First-principles data

Ni1 Pd3 Si4 (Pm), neutral Pd vacancy (site 3 of 3), simulation box of 32 atoms
functional: MGGAC
density of states within about 0.4 eV of the Fermi level: 0.271 states/eV per atom